Calculated properties

HSE06 run on ScPtSn (F-43m), (110) surface, 11.2 Å film (remark: doubtful: it includes the strain energy of another functional's geometry) finished: surface formation energy = 1.3 J/m^2
r2SCAN run on tetragonal Mg2ZnO3 (P4_2/mmc) finished: a = 5.571 Å, lattice parameter c = 5.590 Å